rMS-RPBEl gives a (100)-oriented film of Ta4W (roughly 7 Å in thickness, a {210} face of the cubic parent, outermost tantalum substituted with vanadium) an electron work function of 3.88 eV.

r2SCAN gives a cubic VMo(110) slab (Fd-3m, cubic) (10.8-Å-thick slab) an electron work function of 4.66 eV.

r2SCAN predicts that the (001) surface of LaPb (I41/amd) (5.5 Å film) has an electron work function of 2.66 eV.

HSE12 predicts that a tetragonal Nb4ZnSi(101) slab (P4/mcc, tetragonal) (3.9-Å-thick slab) has an electron work function of 4.10 eV.

r2SCAN predicts that a rhombohedral RhCo5Ni(11-20) slab (R3m, rhombohedral) (6.3-Å-thick slab) has an electron work function of 4.48 eV.

HSE06 gives a rhombohedral Mg2In3(10-11) slab (R-3m, rhombohedral) (11.5-Å-thick slab) an electron work function of 3.74 eV.

HSE12s predicts that a tetragonal SrCa4Mg(101) slab (P4/mmm, tetragonal) (11.6-Å-thick slab) has an electron work function of 2.82 eV.

PBEsol predicts that an orthorhombic WPd3(100) slab (Pmmn, orthorhombic) (6.8-Å-thick slab) has an electron work function of 5.13 eV.

r2SCAN+SOC predicts that a free-standing 2D crystal of monoclinic Hf2TaS4Se2 (C2/m, monoclinic) (2 ML) has an electron work function of 5.20 eV.

GAM gives the (010) surface of Co2Pt2Cu (Imm2) (3.6 Å film) an electron work function of 4.60 eV.

optB88-vdW predicts that a (101)-oriented film of Mg3AuAg2 (approx. thickness: 9 Å, orientation: {310} (parent cubic basis)) has an electron work function of 3.89 eV.

SOGGA predicts that a tetragonal Co8Ga(001) slab (I4/mmm, tetragonal) (7.0-Å-thick slab) has an electron work function of 4.65 eV.

vdW-DF2 predicts that the (110) surface of half-Heusler MgPdSb (F-43m) (6.6 Å film) has an electron work function of 4.26 eV.

HISS gives a tetragonal Lu2Au2Sn(100) slab (P4_2/mnm, tetragonal) (11.6-Å-thick slab) an electron work function of 3.72 eV.

r2SCAN gives the (11-20) surface of BaZnGa (P63/mmc) (8.7 Å film) an electron work function of 2.86 eV.

r2SCAN+rVV10+SOC gives a sheet of Zr2TaSe6 (R-3) (2 layers) an electron work function of 5.10 eV.

PBEsol gives an orthorhombic HfIn2(010) slab (Cmmm, orthorhombic) (13.5-Å-thick slab) an electron work function of 3.96 eV.

WC predicts that the (010) surface of Fe2CoNi3 (Cmmm) (5.2 Å film) has an electron work function of 4.43 eV.

r2SCAN predicts that a hexagonal IrZn2Ge(0001) slab (P6_3/mmc, hexagonal) (12.3-Å-thick slab) has an electron work function of 3.86 eV.

HSE06 gives the (110) surface of RuRhAl2 (Fm-3m) (4.2 Å film) an electron work function of 4.70 eV.

MS1 gives a tetragonal CaNiAgGe(101) slab (P4/nmm, tetragonal) (11.0-Å-thick slab) an electron work function of 3.37 eV.

PBEsol gives a tetragonal Nb5Cu(110) slab (P4/mmm, tetragonal) (7.0-Å-thick slab) an electron work function of 4.64 eV.

r2SCAN+rVV10 predicts that an orthorhombic ZrNiGe(001) slab (Pnma, orthorhombic) (7.3-Å-thick slab) has an electron work function of 3.55 eV.

r2SCAN predicts that a (10-10)-oriented film of Ba2LaAg6 (film thickness ca. 7 Å, Miller–Bravais indices {11-20} in the underlying hexagonal lattice) has an electron work function of 2.81 eV.

r2SCAN gives the (110) surface of Rh5Pd (P4/mmm) (5.7 Å film) an electron work function of 4.96 eV.

optB88-vdW predicts that a monoclinic ordered Hf0.5Zr1.5S3(010) slab (C2/m, monoclinic) (21.3-Å-thick slab) has an electron work function of 4.33 eV.

r2SCAN predicts that a monoclinic La2Ni(110) slab (C2/m, monoclinic) (3.5-Å-thick slab) has an electron work function of 2.32 eV.

BEEF-vdW gives the (110) surface of TiMoC (I41md) (6.0 Å film) an electron work function of 3.74 eV.

HSE06 predicts that a tetragonal Zr2Al3(110) slab (P4/m, tetragonal) (9.4-Å-thick slab) has an electron work function of 3.60 eV.

vdW-DF predicts that a rhombohedral Ti2Pd2Sn(0001) slab (R-3m, rhombohedral) (4.7-Å-thick slab) (remark: doubtful) has an electron work function of 3.80 eV.

PBEsol gives the (101) surface of ZrV2Ga4 (I4/mmm) (4.0 Å film) an electron work function of 4.60 eV.

LDA predicts that a trigonal ordered Sr0.5Ca0.5AuZn(11-20) slab (P-3m1, trigonal) (11.3-Å-thick slab) has an electron work function of 2.73 eV.